formula  symmetry  functional  largest spin moment on one atom [μB]
hexagonal Gd3CdAlS7  P63  PBE+U  6.860